compound	space group	case	method	remark	result
reaction Ru(cyclo[CCHCHCHCHCH])(chd)* → Ru(chd)* + cyclo[CCHCHCHCHCH]* on Al/Ru-terminated RuAl(110)	-	chd: 1,3-cyclohexadiene	harmonic transition-state theory on RPBE//rev-vdW-DF2	-	log10 of the reverse rate constant in s⁻¹ at 300 °C, per site at unit coverages 4.6
cristobalite-like GeSe2	I-42d	interstitial K	HSE06	a lower state may be missing; the carriers may be the host's own; a further charge may be stable; this method missed its lab check	stable dopant charge state q (the only one) 1 e